First-principles data

[PBEsol] Cs2MnSnTe4 (space group P-1), bismuth-for-manganese substitution, 1 in every 4 substituted: substitution energy = 0.6 eV